rhombohedral ordered CsI2.5Cl0.5 (R-3m, no. 166); r2SCAN0; formation energy referenced to the R-3m phases of CsCl3 and CsI3 68.20 meV/atom